Computed values

Within HSEsol, CdZn3SeS3 in R3m is found to have a calculated band gap of 2.54 eV.
YTa₃O₉ in P2₁/m was studied in r2SCANh, where its calculated band gap equals 4.76 eV.
Within an optimally tuned hybrid with spin-orbit coupling, RbCu₂PaS₄ in Cmcm is found to have a calculated band gap of 2.05 eV.
CsCuSnS₃ in P4/mcc was studied in HSE, where its calculated band gap equals 2.74 eV.
Within DD-RSH-CAM with spin-orbit coupling, RbCdBrCl₂ in P4/mbm is found to have a calculated band gap of 4.85 eV.
Within r2SCANh, Rb₃₁BaLaTi₇O₃₂ in P1 is found to have a calculated band gap of 3.30 eV.
Na₂ScInSe₄ in P2/m was studied in HSE, where its calculated band gap equals 1.48 eV.
MgMo₃S₄ in P1 was studied in HSE, where its calculated band gap equals 1.92 eV.